Computed values

Compound  Space group  System  Theory  Remark  Result
tetragonal Na2MgGeTe4  I-4, No. 82  -  r²SCAN  -  net magnetic moment 0.00 μB/atom
monoclinic Zn4Sn2SeS3Cl8  P2/c, No. 13  -  r²SCAN  -  net magnetic moment 0.00 μB/atom
cubic MnBe  Pm-3m, No. 221  -  GGA-PBEsol  -  formation energy -0.03 eV/atom
MnPtO4  P2/m  -  r2SCAN+U  -  density 8.61 g/cm³; energy above competing phases 18 meV/atom; states at Fermi level 0.19 per eV per atom
hexagonal HgNbO2  P-6m2, No. 187  -  r2SCAN, intrinsic part, bands filled at 300 K  without its moments  spin Hall conductivity in r2SCAN 123 ħ/e S/cm; spin Hall conductivity in r2SCAN with the spin along its own flow 169 ħ/e S/cm
Cs4HgCdSn2  C2/m  -  r2SCAN+rVV10  -  net magnetic moment 0.00 μB/atom
tetragonal LaCuSbO  P4/nmm, No. 129  (102) surface plane  r2SCAN+rVV10  -  work function 4.04 eV
monoclinic Ir3Ge2Te  P21/c, No. 14  -  LDA  -  density 14.19 g/cm³; energy above competing phases 106 meV/atom; states at Fermi level 0.37 per eV per atom
SiB4O8  C2  -  r²SCAN  -  volume 8.1 Å³/atom
monoclinic Se5S  C2, No. 5  temperature: 300  Boltzmann equation in r2SCAN+rVV10  -  mean lattice thermal conductivity at 300 K by the Boltzmann equation in r2SCAN 1.49 W/(m K); lattice thermal conductivity in its worst direction at 300 K by the Boltzmann equation in r2SCAN 0.70 W/(m K); ratio of the best direction's lattice thermal conductivity to the worst's at 300 K by the Boltzmann equation in r2SCAN 4.25; mean width of the phonons, as a share of their frequency, at 300 K by the Boltzmann equation in r2SCAN 3.00 %; share of the lattice thermal conductivity that is tunnelling between modes at 300 K by the Boltzmann equation in r2SCAN 7.00 %
hexagonal Sc2GaN  P63/mmc, No. 194  -  GGA-PBEsol  -  net magnetic moment 0.00 μB/atom
Rb11Ag3O5  R3m  -  r2SCAN+rVV10  -  energy above competing phases 67 meV/atom; states at Fermi level 0.12 per eV per atom